Simulation summary

When an O atom (bonded to 2 In, 1 Ga and 1 Zn; 3.90 Å from the defect) at an O vacancy holding one H (charge -1; as H on metal; the missing O was bonded to 2 In, 1 Ga and 1 Zn; nearest metals In at 1.3 Å, In at 2.1 Å, Ga at 2.3 Å, Zn at 2.7 Å and Ga at 3.4 Å) in amorphous InGaZnO4 quenched at 3 K/ps is calculated with r2SCAN (remark: such values missed their lab check; a learned potential made the glass; metals trap two of the electrons, and in HSE06 such forms are almost never as stable as charge +1), the ¹⁷O quadrupolar coupling constant C_Q is -3.31 MHz and the ηQ is 0.63.